Simulation summary

| Compound | Functional | Strain energy of magnet and cap [J/m²] |
|---|---|---|
| Os/Co2/Re1/Ag1 at −0.2% strain | GGA-PBEsol | 1.52 |
| strained Os/Co3/Pt1/Cu2 heterostructure (ε = −0.8%) | GGA-PBEsol | 2.32 |